PET-OMAD-S (machine-learned potential) run on BaPtWO6 (P312, No. 149) finished: elastic constant C44 = 32.26 GPa, Poisson's ratio (Hill average) = 0.341, longitudinal speed of sound in a polycrystal = 4.252 km/s, transverse speed of sound in a polycrystal = 2.090 km/s, elastic Debye temperature = 281.9 K
MACE-MPA-0 (machine-learned potential) run on Zr4PtCu (I422) finished: elastic constant C44 = 29.17 GPa, Poisson's ratio (Hill average) = 0.413, longitudinal speed of sound in a polycrystal = 4.165 km/s, transverse speed of sound in a polycrystal = 1.604 km/s, elastic Debye temperature = 199.3 K
PET-OMAD-S (machine-learned potential) run on CaYSe2 (P4/mmm) finished: elastic constant C44 = 23.11 GPa, Poisson's ratio (Hill average) = 0.286, longitudinal speed of sound in a polycrystal = 4.842 km/s, transverse speed of sound in a polycrystal = 2.652 km/s, elastic Debye temperature = 306.4 K
HSE06 hybrid DFT run on SrCaAg2 (Fm-3m, No. 225) finished: elastic constant C44 = 13.50 GPa, Poisson's ratio (Hill average) = 0.301, longitudinal speed of sound in a polycrystal = 3.112 km/s, transverse speed of sound in a polycrystal = 1.660 km/s, elastic Debye temperature = 180.1 K
PET-OMAD-S (machine-learned potential) run on Zr2InMg (P4/mmm) finished: elastic constant C44 = 67.21 GPa, Poisson's ratio (Hill average) = 0.290
PET-OMAD-S (machine-learned potential) run on TiNb2Mo2N5 (P3m1, No. 156) finished: elastic constant C44 = 166.2 GPa, Poisson's ratio (Hill average) = 0.259, longitudinal speed of sound in a polycrystal = 8.102 km/s, transverse speed of sound in a polycrystal = 4.623 km/s, elastic Debye temperature = 707.6 K
PET-OMat-S (machine-learned potential) run on SrSn2Te3 (P-3m1) finished: elastic constant C44 = 34.56 GPa, Poisson's ratio (Hill average) = 0.249, longitudinal speed of sound in a polycrystal = 3.418 km/s, transverse speed of sound in a polycrystal = 1.975 km/s, elastic Debye temperature = 199.7 K
PET-MAD-S 1.6 (machine-learned potential) run on PbGeSi6 (R3m, No. 160) finished: elastic constant C44 = 37.44 GPa, Poisson's ratio (Hill average) = 0.263, longitudinal speed of sound in a polycrystal = 5.566 km/s, transverse speed of sound in a polycrystal = 3.158 km/s, elastic Debye temperature = 369.6 K
PET-OMat-S (machine-learned potential) run on AlPdAu6 (I4/mmm, No. 139) finished: elastic constant C44 = 16.65 GPa, Poisson's ratio (Hill average) = 0.443, longitudinal speed of sound in a polycrystal = 3.108 km/s, transverse speed of sound in a polycrystal = 0.993 km/s, elastic Debye temperature = 130.6 K
MACE-MPA-0+D3(BJ) (machine-learned potential) run on Cd2Mg5O7 (R3m) finished: elastic constant C44 = 26.10 GPa, Poisson's ratio (Hill average) = 0.353, longitudinal speed of sound in a polycrystal = 6.047 km/s, transverse speed of sound in a polycrystal = 2.882 km/s, elastic Debye temperature = 409.3 K
SevenNet-l3i5+D3(BJ) (machine-learned potential) run on Na2AlGaS4 (I-42m) finished: elastic constant C44 = 19.93 GPa, Poisson's ratio (Hill average) = 0.261, longitudinal speed of sound in a polycrystal = 4.852 km/s, transverse speed of sound in a polycrystal = 2.759 km/s, elastic Debye temperature = 341.4 K
HSE06 hybrid DFT run on Ba2TlSbO6 (I4/m, No. 87) (remark: doubtful: the cell is unstable against strain in DFT) finished: elastic constant C44 = 24.98 GPa, Poisson's ratio (Hill average) = 0.368
DFT (PBEsol) run on InGa2AlSb4 (R3m, No. 160) finished: elastic constant C44 = 23.93 GPa, Poisson's ratio (Hill average) = 0.271, Vickers hardness (empirical estimate) = 4.005 GPa, longitudinal speed of sound in a polycrystal = 3.997 km/s, transverse speed of sound in a polycrystal = 2.240 km/s, elastic Debye temperature = 238.4 K
PET-MAD-S 1.6 (machine-learned potential) run on HfRu2P2 (I4/mmm) finished: elastic constant C44 = 79.58 GPa, Poisson's ratio (Hill average) = 0.303, longitudinal speed of sound in a polycrystal = 5.658 km/s, transverse speed of sound in a polycrystal = 3.005 km/s, elastic Debye temperature = 411.0 K
MACE-MPA-0 (machine-learned potential) run on TaV2C2 (R-3m, No. 166) finished: elastic constant C44 = 100.2 GPa, Poisson's ratio (Hill average) = 0.287, longitudinal speed of sound in a polycrystal = 6.754 km/s, transverse speed of sound in a polycrystal = 3.691 km/s, elastic Debye temperature = 551.2 K
PET-MAD-S 1.6 (machine-learned potential) run on BaCaAu2Bi2 (P-3m1) finished: elastic constant C44 = 21.43 GPa, Poisson's ratio (Hill average) = 0.287, longitudinal speed of sound in a polycrystal = 2.915 km/s, transverse speed of sound in a polycrystal = 1.594 km/s, elastic Debye temperature = 170.5 K
PET-OMat-S (machine-learned potential) run on Ga6NP2As3 (P3m1, No. 156) finished: elastic constant C44 = 37.19 GPa, Poisson's ratio (Hill average) = 0.271, Vickers hardness (empirical estimate) = 5.752 GPa, longitudinal speed of sound in a polycrystal = 5.027 km/s, transverse speed of sound in a polycrystal = 2.818 km/s, elastic Debye temperature = 339.8 K
MACE-MPA-0 (machine-learned potential) run on CdCo2O3 (P3m1, No. 156) (remark: not the ground state) finished: elastic constant C44 = 17.26 GPa, Poisson's ratio (Hill average) = 0.404, longitudinal speed of sound in a polycrystal = 5.316 km/s, transverse speed of sound in a polycrystal = 2.134 km/s, elastic Debye temperature = 301.2 K
SevenNet-l3i5 (machine-learned potential) run on NaGaGeO4 (I-4, No. 82) finished: elastic constant C44 = 33.71 GPa, Poisson's ratio (Hill average) = 0.293, longitudinal speed of sound in a polycrystal = 4.725 km/s, transverse speed of sound in a polycrystal = 2.556 km/s, elastic Debye temperature = 345.1 K
PET-OMat-S (machine-learned potential) run on Hf2Co (I4/mcm, No. 140) finished: elastic constant C44 = 26.17 GPa, Poisson's ratio (Hill average) = 0.401
SevenNet-0 (machine-learned potential) run on Li2HgGeTe4 (I-42m, No. 121) finished: elastic constant C44 = 7.10 GPa, Poisson's ratio (Hill average) = 0.354, longitudinal speed of sound in a polycrystal = 2.510 km/s, transverse speed of sound in a polycrystal = 1.194 km/s, elastic Debye temperature = 126.2 K
HISS run on Rb3LuBr6 (R-3, No. 148) finished: elastic constant C44 = 4.65 GPa, highest zone-centre vibration of the computed cell = 166.8 cm⁻¹, Poisson's ratio (Hill average) = 0.332, longitudinal speed of sound in a polycrystal = 2.210 km/s, transverse speed of sound in a polycrystal = 1.110 km/s, elastic Debye temperature = 107.6 K
HSEsol run on CuMgAs (P6_3mc, No. 186) finished: elastic constant C44 = 11.48 GPa, Poisson's ratio (Hill average) = 0.302
PET-MAD-S 1.6 (machine-learned potential) run on Hf2MoPd (P4/mmm, No. 123) finished: elastic constant C44 = 53.71 GPa, Poisson's ratio (Hill average) = 0.340, longitudinal speed of sound in a polycrystal = 4.006 km/s, transverse speed of sound in a polycrystal = 1.971 km/s, elastic Debye temperature = 250.7 K